Computed values

crystal & system & functional & remark & log10 of the uptake rate ratio of Mo(110) to Si$_3$N$_4$ at 150 °C & log10 of the uptake rate ratio of Mo(110) to Si$_3$N$_4$ at 250 °C & log10 of the uptake rate ratio of Mo(110) to Si$_3$N$_4$ at 350 °C \\
\hline
pristine Mo(110) compared with an amorphous Si$_3$N$_4$ surface carrying 4.3 NH$_2$ and 4.3 NH groups per nm² & initial uptake of Mo(CO)6 after the inhibitor methanesulfonic acid (100 Pa; a full layer wherever it stays), precursor at 10 Pa & transition-state theory on rev-vdW-DF2//r2SCAN+rVV10 (no better than guessing on published processes) & this method missed its lab check on sticking probabilities; first steps on ideal surfaces, not a film's selectivity; one patch of a glass that a learned potential made; the slab has a lower form; this approach missed its lab check on selectivity; uptake on Mo(110) may be too low; uptake on Si3N4 may be too high & -5.0 & -4.8 & -4.7 \\